Formula	Symmetry	System	Theory	Remark	Density of states at the Fermi level [states/(eV atom)]
cubic Cu	Fm-3m	randomly placed Pt atoms on Cu sites, 12.0 per 100 lattice sites	r2SCAN on PBEsol geometries	-	0.30
Re	P63/mmc	free-standing 0.63 nm thick (10-11) film, 6 atomic layers, both faces Re-terminated and cut 0.35 Å above the next layer	PBEsol on rescaled r2SCAN geometries	-	1.10
cubic NiSi2	Fm-3m	randomly placed F atoms on Si sites, 5.8 per 100 lattice sites, or 9% of the Si sites	r2SCAN on PBEsol geometries	many defects may have changed form on relaxing; not fully relaxed	0.22